La2O4Pd in Cmce, no. 64 / r2SCAN / average Bader volume per La atom: 18.1 Å³ / average Bader volume per Pd atom: 17.8 Å³ / average Bader volume per O atom: 12.9 Å³
C15H10AgN5O4 in P21 / r²SCAN+rVV10 / average Bader volume per Ag atom: 19.9 Å³ / average Bader volume per C atom: 9.8 Å³ / average Bader volume per O atom: 15.3 Å³ / average Bader volume per N atom: 14.2 Å³ / average Bader volume per H atom: 5.5 Å³
Ir2RhV3 in P4/mmm, no. 123 / r2SCAN / average Bader volume per V atom: 9.3 Å³ / average Bader volume per Rh atom: 17.3 Å³ / average Bader volume per Ir atom: 18.3 Å³
InNi3Pt4 in Pmma, no. 51 / r2SCAN / average Bader volume per Ni atom: 10.5 Å³ / average Bader volume per Pt atom: 17.5 Å³ / average Bader volume per In atom: 12.7 Å³
SrPd2Al2 in I4/mmm / r2SCAN / average Bader volume per Sr atom: 18.6 Å³ / average Bader volume per Pd atom: 31.4 Å³ / average Bader volume per Al atom: 9.7 Å³
Sb2Sc5Si2 in Cmce, no. 64 / r2SCAN / average Bader volume per Sc atom: 12.1 Å³ / average Bader volume per Si atom: 28.5 Å³ / average Bader volume per Sb atom: 37.9 Å³
Na4PuSe8Y3 in R-3m, no. 166 / r²SCAN+rVV10 / average Bader volume per Na atom: 9.5 Å³ / average Bader volume per Y atom: 15.1 Å³ / average Bader volume per Pu atom: 21.1 Å³ / average Bader volume per Se atom: 37.8 Å³
Br6CrInTl2 in P21/c, no. 14 / r²SCAN+U+rVV10 / average Bader volume per Tl atom: 31.5 Å³ / average Bader volume per In atom: 26.0 Å³ / average Bader volume per Cr atom: 10.5 Å³ / average Bader volume per Br atom: 35.1 Å³
LaTiSn3 in P63/mmc / r2SCAN / average Bader volume per La atom: 24.3 Å³ / average Bader volume per Ti atom: 12.5 Å³ / average Bader volume per Sn atom: 30.4 Å³
Fe5Si3 in Cmmm, no. 65 / r2SCAN / average Bader volume per Fe atom: 10.5 Å³ / average Bader volume per Si atom: 10.4 Å³
Y3Fe5O12 in Ia-3d / r²SCAN+U / average Bader volume per Y atom: 12.1 Å³ / average Bader volume per Fe atom: 8.7 Å³ / average Bader volume per O atom: 13.2 Å³
Ba2Ga2Sn2Sr in Immm, no. 71 / r2SCAN / average Bader volume per Ba atom: 32.5 Å³ / average Bader volume per Sr atom: 22.6 Å³ / average Bader volume per Ga atom: 28.9 Å³ / average Bader volume per Sn atom: 45.5 Å³
Al5InSc2 in Amm2, no. 38 / r2SCAN / average Bader volume per Sc atom: 12.0 Å³ / average Bader volume per In atom: 25.0 Å³ / average Bader volume per Al atom: 19.2 Å³
FeGa3Ge2Sc3 in P-62m, no. 189 / r2SCAN / average Bader volume per Sc atom: 11.5 Å³ / average Bader volume per Fe atom: 16.3 Å³ / average Bader volume per Ga atom: 17.3 Å³ / average Bader volume per Ge atom: 24.8 Å³
H5PtRb3 in P4/mbm, no. 127 / r2SCAN / average Bader volume per Rb atom: 28.9 Å³ / average Bader volume per Pt atom: 31.5 Å³ / average Bader volume per H atom: 12.0 Å³
Ti2VGa3 in Immm / r2SCAN / average Bader volume per Ti atom: 11.7 Å³ / average Bader volume per V atom: 12.5 Å³ / average Bader volume per Ga atom: 19.4 Å³
ScNiZn11 in C2/m / r2SCAN / average Bader volume per Sc atom: 12.3 Å³ / average Bader volume per Ni atom: 13.4 Å³ / average Bader volume per Zn atom: 14.6 Å³
Rb3TlPu2O9 in P-3m1 / r²SCAN+U / average Bader volume per Rb atom: 23.9 Å³ / average Bader volume per Tl atom: 22.7 Å³ / average Bader volume per Pu atom: 13.5 Å³ / average Bader volume per O atom: 15.0 Å³
Fe4Ga8Y in I4/mmm, no. 139 / r2SCAN / average Bader volume per Y atom: 15.2 Å³ / average Bader volume per Fe atom: 13.1 Å³ / average Bader volume per Ga atom: 15.6 Å³
paracostibite cobalt antimony sulfide / r2SCAN / average Bader volume per Co atom: 11.4 Å³ / average Bader volume per Sb atom: 20.7 Å³ / average Bader volume per S atom: 18.3 Å³
CaCl5K2Na in Cmc21, no. 36 / r²SCAN+rVV10 / average Bader volume per K atom: 21.3 Å³ / average Bader volume per Na atom: 9.4 Å³ / average Bader volume per Ca atom: 13.2 Å³ / average Bader volume per Cl atom: 35.8 Å³
GeMn2 in I4/mmm, no. 139 / r2SCAN / average Bader volume per Mn atom: 12.4 Å³ / average Bader volume per Ge atom: 19.5 Å³
K2PbMgCl6 in P21/c / r²SCAN+rVV10 / average Bader volume per K atom: 21.1 Å³ / average Bader volume per Pb atom: 23.6 Å³ / average Bader volume per Mg atom: 5.6 Å³ / average Bader volume per Cl atom: 33.3 Å³
In3IBr2 in I4/mmm / r²SCAN+rVV10 / average Bader volume per In atom: 31.8 Å³ / average Bader volume per I atom: 46.8 Å³ / average Bader volume per Br atom: 40.1 Å³
K2LiNp3S8 in P1, no. 1 / r²SCAN+rVV10 / average Bader volume per K atom: 22.8 Å³ / average Bader volume per Li atom: 4.2 Å³ / average Bader volume per Np atom: 18.9 Å³ / average Bader volume per S atom: 34.4 Å³
Ga2In2Sn in C2/m, no. 12 / r2SCAN / average Bader volume per In atom: 24.9 Å³ / average Bader volume per Ga atom: 20.4 Å³ / average Bader volume per Sn atom: 28.2 Å³
FMnRaSb in P4/nmm, no. 129 / r²SCAN+rVV10 / average Bader volume per Ra atom: 29.4 Å³ / average Bader volume per Mn atom: 16.6 Å³ / average Bader volume per Sb atom: 40.9 Å³ / average Bader volume per F atom: 15.7 Å³
H4SeY2 in R-3m, no. 166 / r2SCAN / average Bader volume per Y atom: 13.9 Å³ / average Bader volume per H atom: 8.1 Å³ / average Bader volume per Se atom: 27.7 Å³
Pt2Mo-type Ni2V / r2SCAN / average Bader volume per V atom: 9.5 Å³ / average Bader volume per Ni atom: 11.9 Å³
FeRhSb2Ti2 in R3m, no. 160 / r2SCAN / average Bader volume per Ti atom: 11.4 Å³ / average Bader volume per Fe atom: 15.7 Å³ / average Bader volume per Rh atom: 21.4 Å³ / average Bader volume per Sb atom: 25.4 Å³
B4BiCr3O12 in R32, no. 155 / r²SCAN+U / average Bader volume per Bi atom: 16.8 Å³ / average Bader volume per Cr atom: 7.7 Å³ / average Bader volume per B atom: 1.5 Å³ / average Bader volume per O atom: 12.6 Å³
RbAu3Tl4 in P4/mmm / r2SCAN / average Bader volume per Rb atom: 27.3 Å³ / average Bader volume per Au atom: 29.4 Å³ / average Bader volume per Tl atom: 28.1 Å³